{"formula": "a single Ge adatom on Cu(100)", "xc": "r²SCAN+rVV10", "distance to the nearest Cu atom (at its lowest site) [Å]": 2.37, "height above the clean surface's outermost atom (at its lowest site) [Å]": 1.53, "Bader charge (at its lowest site) [e]": 0.06, "magnitude of its Hirshfeld spin moment (at its lowest site) [μB]": 0.00}
{"formula": "a single Co adatom on one layer of pseudomorphic Cu on Rh(111)", "xc": "PBEsol", "remark": "the added element's arrangement is assumed", "distance to the nearest Cu atom (at its lowest site) [Å]": 2.30, "height above the clean surface's outermost atom (at its lowest site) [Å]": 1.59, "Bader charge (at its lowest site) [e]": 0.14, "magnitude of its Hirshfeld spin moment (at its lowest site) [μB]": 2.09, "energy in the hcp hollow less that in the fcc hollow [eV]": 0.032}